DD-PBE0 on HSE06 geometries gives a pair made of a carbon-on-oxygen substitution and a tungsten-on-hafnium substitution (CO–WHf) in ZrHfO₄ [Pc] (polar orthorhombic phase, Hf and Zr in alternate (001) planes, charge -1, spin 1/2, on the O site with 1 Hf and 2 Zr at a mean 2.11 Å, about C1 symmetry, nucleus: W with 1 C at 1.79 Å and 5 O at 2.02 to 2.35 Å, part of the defect and with the most spin) a net spin on the atom (in its Voronoi cell) of 0.811 electrons.

transition-state theory on RPBE gives a single Ge adatom on H/Ru(0001) (θ_H = 1 ML in fcc hollows) (remark: the same calculation in r2SCAN+rVV10 missed its lab check on barriers; the prefactor is assumed, and may be tenfold off) a rate per path of hopping in the easiest direction (25 °C) of 0.0020 s⁻¹, a rate per path of hopping in the easiest direction (100 °C) of 3.2 s⁻¹, a rate per path of hopping in the easiest direction (250 °C) of 16000 s⁻¹ and a rate per path of hopping in the easiest direction (400 °C) of 1.9e+06 s⁻¹.

r²SCAN predicts that an antimony-on-lanthanum substitution (SbLa) in hexagonal La₂O₃ (net spin 1 μB at charge -1 and 0 μB at charge -2, in a metastable form at charge -1) (remark: one charge is never the lowest (negative U); one vibration describes it poorly; the host also self-traps holes; such values missed their lab check) has an emission width at 0 K (hole capture at charge -2) of 0.37 eV.

r²SCAN predicts that a Ga atom (bonded to 5 O; 3.88 Å from the defect) at interstitial H (charge +1; as a hydroxyl; nearest metals Ga at 2.2 Å, Ga at 2.5 Å, In at 2.6 Å, Ga at 2.8 Å and Ga at 3.0 Å) in amorphous In-Ga-O with In:Ga = 1:5 (remark: not checked against measurements; a learned potential made the glass; without the cell's charged background, about 0.2 eV higher per unit of positive charge; with the core hole its sign may differ) has an initial-state Ga 1s binding-energy shift (relative to its element's mean in the defect-free film) of 0.35 eV and an initial-state Ga 1s binding-energy shift (relative to the same atom without the defect) of 0.17 eV.

r2SCAN on HSE06 geometries gives a ruthenium-on-aluminum substitution (RuAl) in α-Al₂O₃ (charge +1, spin 1, about C1 symmetry, nucleus: O with 3 Al at 1.87 to 2.01 Å and 1 Ru at 1.93 Å, 1.93 Å from the atom with the most spin) a quadrupole coupling eQVzz/h of ¹⁷O of -3.30 MHz and a net spin on the atom (in its Voronoi cell) of 0.109 electrons.

PBEsol ΔSCF on r2SCAN+rVV10 geometries predicts that a surface Co atom (bonded to H and 9 Co, and to O of the adsorbate; 0.1 Å above the adsorbate-free surface's top heavy atom) beside the adsorbed product of the step OMe* → H2C=O* + H* (earlier: OMe is adsorbed alone) on clean Co(0001) surface (coverage 1.19 per nm²) (remark: its calibration, in a metal, may not carry over; the product may have lower forms; about the mean of a spin-split line) has a core-level Co 2p3/2 binding energy (from the Fermi level, calibrated to one measured line) of 778.18 eV.

r²SCAN predicts that a Hf atom (bonded to 6 O at 2.00 to 2.30 Å; bonded to the added O; 2.7 Å into the amorphous HfO2 from the electrode's outer plane) at interstitial O (1.8 Å into the amorphous HfO2 from the electrode's outer plane) in a stack of HfO₂ (amorphous) contacted on both sides by Ti₃AlC(001) (remark: one small model of the interface; the stack's own moments are left out) has a Bader charge of Hf (ground state) of 2.63 e and a gain of electrons on the atom with a core hole (in the bands within about 1 eV of the Fermi level) of 0.52.

r2SCAN+rVV10 predicts that the band of the Si-O stretch of OH bonded to Si (mixed with the bend of OH bonded to Si; motion of the slab's own bonds; 10 modes per cell) at the reacting site before the step O-H* + HfCp2Cl2 → O-Hf(C5H5)2Cl* + HCl on α-cristobalite SiO2(101) with 4.9 single silanols per nm² (1.6 nm² cell) has a mean length of the stretching bonds of 1.630 Å, a Cartesian force constant between the bond's two atoms (along the bond) of 26.3 eV/Å² and a share of the named motion in the band of 56 %.

ωB97X-D3(BJ) gives the protonolysis reaction WH₃Br₂(g) + H₂(g) → WH₄Br(g) + HBr(g) a W-H distance (new bond in the first product) of 1.68 Å, a W-H Mayer bond order (new bond in the first product) of 0.95, a Hirshfeld charge on the W in the first product of 0.39 e, a H-Br distance (new bond in the second product) of 1.42 Å and a H-Br Mayer bond order (new bond in the second product) of 0.99.

PBE0-D3(BJ)/SMD//B3LYP-D4 predicts that the breaking of the Zr-O bond in a cluster model of ZrO₂, Zr(OH)₃-OZr(OH)₃, on reaction with HF in the aqueous phase (6 further explicit waters, etchant at 1 mol/L, a path on which the metal first binds the new group) (remark: this method missed its lab check; the vibrations don't confirm a saddle; includes the metal's uptake of water; the metal may hold too few waters; forms with a further bridge, which can be much lower, were left out) has a Gibbs energy of the fourth transition state relative to the separated reactants (Zr-O breaks, 25 °C) of -66.5 kJ/mol.

B2GP-PLYP-D3(BJ)//ωB97X-D3(BJ) predicts that the gas-phase dissociative electron attachment e⁻ + NbF5(NMe3) → NbF4(NMe3) + F⁻ (remark: not checked against measurements) has a thermochemical threshold energy at 0 K of 2.04 eV.

HSE06 on r2SCAN geometries gives crystalline BAs (F-43m) containing 3.12 S_As impurities per hundred As sites (1.1×10²¹ cm⁻³) (periodic array of neutral dopants, at the undoped r2SCAN lattice, no spin-orbit coupling) (remark: not checked against measurements) a shift of the valence band edge on doping (aligned at the host's cores) of -0.080 eV, a spectral weight kept by the valence band edge of 99 %, a share of the valence band edge on S of 1.1 %, a shift of the conduction band edge on doping (aligned at the host's cores) of -0.110 eV, a spectral weight kept by the conduction band edge of 96 % and a share of the conduction band edge on S of 4.9 %.

rev-vdW-DF2 on r2SCAN+rVV10 geometries predicts that the reaction Si-H + HBr → Si-Br + H2 of one molecule with one Si-H bond in hydrogenated amorphous silicon carbonitride (a-SiCN:H, 21 at.% H, Si₄₆N₃₂C₂₆H₂₈ cell) (at one 1.49 Å bond picked for a low product, with the attacked Si bonded to 1 H, 2 N and 1 C, and the leaving H to 1 Si) (remark: not checked against measurements; the glass is a bond-switching model; this glass's gap and easiest reactions may be those of defects) has an energy of the molecule beside the bond before it reacts (relative to the free gas and the empty glass) of -0.04 eV.

r2SCAN+rVV10 gives a shorted MIM structure with iridium-terminated IrAl(001) plates and a (001)-oriented P4mm PbZr₀.₅Ti₀.₅O₃ insulator (17 cation planes thick, ending in (Zr,Ti)O2, ordered alloy, CsCl-type IrAl strained to fit the film, abrupt single-domain model, planes counted from the interface that the polarization points away from) (remark: not checked against measurements; the electrode is strained by up to 5.7%) a density of states at the Fermi level in cation plane 7 of 3.1e-06 per eV per cation, a density of states at the Fermi level in cation plane 8 of 2.7e-06 per eV per cation, a density of states at the Fermi level in cation plane 9 of 2.1e-06 per eV per cation, a density of states at the Fermi level in cation plane 10 of 2.9e-05 per eV per cation, a density of states at the Fermi level in cation plane 11 of 5.8e-05 per eV per cation and a density of states at the Fermi level in cation plane 12 of 0.00037 per eV per cation.

binary-encounter-Bethe (BEB) theory on G0W0 levels//ωB97X-D3(BJ) predicts that gaseous IrO3 (name: iridium trioxide) (remark: not checked against measurements) has an electron-impact ionization rate coefficient (Maxwellian electrons, kT = 2 eV) of 9.5e-17 m³/s, an electron-impact ionization rate coefficient (Maxwellian electrons, kT = 3 eV) of 1e-15 m³/s, an electron-impact ionization rate coefficient (Maxwellian electrons, kT = 5 eV) of 8.4e-15 m³/s and an electron-impact ionization rate coefficient (Maxwellian electrons, kT = 10 eV) of 5.2e-14 m³/s.

rev-vdW-DF2 gives H₂ on aluminum-terminated D0₂₃-structured ZrAl₃(110) (remark: this method missed its lab check on binding energies) a harmonic free energy of adsorption at 10 Pa (200 °C) of 0.63 eV, a harmonic free energy of adsorption at 10 Pa (300 °C) of 0.76 eV and a harmonic free energy of adsorption at 10 Pa (400 °C) of 0.89 eV.

r²SCAN predicts that a Zn atom (neighbours O at 1.90, 1.92 and 1.94 Å; nearest metal Zn at 2.77 Å; 2.52 Å from the defect) at an O vacancy (charge +2; the missing O was bonded to 2 In and 1 Zn; nearest metals In at 2.2 Å, In at 2.3 Å, Zn at 2.5 Å, Zn at 2.9 Å and Ga at 3.5 Å) in amorphous indium gallium zinc oxide with an atomic ratio of In:Ga:Zn = 2:1:2 (remark: such values missed their lab check; a learned potential made the glass) has a quadrupole coupling C_Q of ⁶⁷Zn of 51.8 MHz and a field-gradient asymmetry η of 0.12.

binary-encounter-Bethe (BEB) theory on G0W0 levels//ωB97X-D3(BJ) predicts that gaseous Ni(PF3)3 (name: tris(trifluorophosphine)nickel) (remark: not checked against measurements) has a total electron-impact ionization cross section at 70 eV of 20.3 Å², a total electron-impact ionization cross section at 100 eV of 21.7 Å², a total electron-impact ionization cross section at 200 eV of 20.2 Å², a total electron-impact ionization cross section at 500 eV of 13.6 Å² and a total electron-impact ionization cross section at 1000 eV of 8.76 Å².

r²SCAN gives an O atom (bonded to 2 Ga and 1 Zn at 1.81 to 2.05 Å) in amorphous Ga-Zn-O with Ga:Zn = 2:1 (defect-free, quenched sample 6) (remark: such values missed their lab check; a learned potential made the glass) a quadrupole coupling C_Q of ¹⁷O of 4.34 MHz and a field-gradient asymmetry η of 0.47.

PBEsol predicts that substitutional Mg on the Si site at the Si-terminated CoSi₂(111)/Ta-terminated WC-type TaN(0001) coincidence interface (one solute atom per 0.86 nm², matched at 7:12 surface cells, rotated by 10.9°, TaN strained by -2.2% and -2.2%) (remark: not checked against measurements; an idealized interface, with no sites tried inside the TaN) has a segregation energy from a substitutional site in bulk CoSi2 (negative if bound) (most stable site) of -0.82 eV.

r2SCAN on r2SCAN+rVV10 geometries gives a C atom (in C8H25HfN4; bonded to 3 H and N; one of 8 alike) of reacted Hf(NMe2)4 (turned into C8H25HfN4 (with H from the slab, on In and O)) on hydroxylated cubic bixbyite In₂O₃(111) (3.4 bridging OH/nm²) (coverage 0.56 per nm²) (remark: other products may be lower) a Bader charge of C (ground state) of 0.40 e, a Bader charge of C (with the core hole, counting its charge) of -0.74 e, an adsorbate's gain of Bader electrons with the core hole (which overstates the charge transfer) of 0.14 and a range of the initial-state C 1s shifts over the like atoms (highest less lowest) of 0.51 eV.

r²SCAN predicts that the polar Pca2₁ phase of HfO₂ with 6.25 cat.% Ag and compensating vacancies on 4.69% of O sites (stress-free, one quasi-random Hf30Ag2O61 cell, uniform polarization reversal through the tetragonal structure) (remark: the same calculation in r2SCAN+rVV10 missed its lab check; the tetragonal structure is no minimum here, so the path may pass by others; real films switch at far lower fields) has an intrinsic coercive field from the path's steepest slope (forward) of 10.9 MV/cm and an intrinsic coercive field from the path's steepest slope (backward) of 5.3 MV/cm.

TASK on r2SCAN geometries gives GaP (F-43m) with Ge on 3.12% of the P sites (7.7×10²⁰ cm⁻³) (periodic array of neutral dopants, at the undoped r2SCAN lattice, no spin-orbit coupling) (remark: not checked against measurements) a dopant scattering potential for holes (rms matrix element times cell volume, between states 0.58 Å⁻¹ apart and 0.27 eV from the band edge) of 130 eV Å³.

r²SCAN gives o-ZrO₂ (Pca2₁, polar) with 3.12% of O sites vacant and uncompensated ((001) film at 0% biaxial strain, Zr32O62 cell, uniform polarization reversal with oxygen crossing the cation planes, through Pbcm) (remark: the same calculation in r2SCAN+rVV10 missed its lab check; real films switch at far lower fields) an intrinsic coercive field from the path's steepest slope (forward) of 13.6 MV/cm and an intrinsic coercive field from the path's steepest slope (backward) of 13.5 MV/cm.

r2SCAN+rVV10 predicts that a carbon-on-antimony substitution (CSb) in Al₂SbAs [P4̄m2] (an ordered alloy) has a Bader charge of the C atom (defect charge -1) of -2.91 e.

ωB97M-V//ωB97X-D3(BJ) predicts that the gas-phase ligand exchange HfHCl3 + SiH4 → HfH2Cl2 + SiH3Cl has a Eckart tunneling factor at the highest transition state (100 °C) of 1, a Eckart tunneling factor at the highest transition state (200 °C) of 1, a Eckart tunneling factor at the highest transition state (300 °C) of 1 and a Eckart tunneling factor at the highest transition state (400 °C) of 1.

r²SCAN predicts that a freestanding 1.58-nm-thick (010)-oriented thin film of TiSi₂ [Cmcm] (11 atomic layers, both faces Si-terminated and cut 1.99 Å above the next Ti layer, 300 K, current along [100], by projection on atomic spheres) has a share of the ballistic conductance (layer 1 from the top, Si) of 13.4 %, a share of the ballistic conductance (layer 2 from the top, Ti) of 19.5 %, a share of the ballistic conductance (layer 3 from the top, Si) of 1.6 %, a share of the ballistic conductance (layer 4 from the top, Si) of 1.2 %, a share of the ballistic conductance (layer 5 from the top, Ti) of 13.0 % and a share of the ballistic conductance (layer 6 from the top, Si) of 2.5 %.

r2SCAN molecular dynamics predicts that the recoil ejection of O from the surface of initially clean Al(111) surface with O at a coverage of 4.8 × 10¹⁴ cm⁻² (kick along the outward normal to the O atom, which has 3 O-Al bonds to the surface and lies 0.01 Å below the highest atom, 0.83 nm² cell at 0 K, one trajectory after a recoil of 9.763 eV) has a greatest force pulling the O back of 5.21 eV/Å, a rise of the O at the greatest force of 0.89 Å, an angle of its flight from the normal (as the O comes clear) of 35 degrees, a kinetic energy of its lateral motion (as the O comes clear) of 0.11 eV, a kinetic energy of the slab (as the O comes clear) of 0.36 eV and a largest displacement in the slab (as the O comes clear) of 1.70 Å.

HSE06 on r2SCAN geometries predicts that an O vacancy (charge +1) in amorphous indium gallium zinc oxide with an atomic ratio of In:Ga:Zn = 1:3:2 (remark: not checked against measurements; a learned potential made the glass; such forms are almost never the stable ones; some sites may ionize in a larger cell) has a standard deviation of the whole ESR pattern from In, Ga and H hyperfine splittings (mean over 36 sites) of 154.9 mT, a standard deviation of the whole ESR pattern from In, Ga and H hyperfine splittings (lowest of 36 sites) of 35.7 mT, a standard deviation of the whole ESR pattern from In, Ga and H hyperfine splittings (highest of 36 sites) of 548.1 mT and a scatter (1σ) of the standard deviation of the whole ESR pattern from In, Ga and H hyperfine splittings (over 36 sites) of 146.8 mT.

rev-vdW-DF2 gives Hf(HN(CH3)2)(N(CH3)2)CpN adsorbed on Hf/N-terminated HfN(100) (remark: some starts fell apart, so it may be short-lived) a net Bader charge on the adsorbate of -2.19 e, a work function change on adsorption (one adsorbate per 1.54 nm²) of -0.65 eV and a highest harmonic wavenumber of the adsorbate of 3332 cm-1.

harmonic transition-state theory on RPBE//rev-vdW-DF2 gives the reaction SiHCl₃* → SiHCl₂* + Cl* on Si-terminated tetragonal MoSi₂(112) precovered with 4.0 PF₃ per nm² (1.24 nm² cell) (remark: the layer has a lower arrangement that the search missed; the search may have missed a lower arrangement of the layer; any barrier to entering the layer is left out; only an estimate, as no saddle converged) a log10 of the reaction probability per collision from the gas (300 °C, if the layer doesn't block it) of -20.2.

ωB97X-D3(BJ) predicts that the gas-phase abstraction Ti(N(CH3)2)2Cl2 + SiH3 → Ti(N(CH3)2)2Cl + SiH3Cl has a Ti-Cl distance (reacting bond in the first reactant) of 2.23 Å, a Ti-Cl Mayer bond order (reacting bond in the first reactant) of 1.03 and a Hirshfeld charge on the Ti in the first reactant of 0.45 e.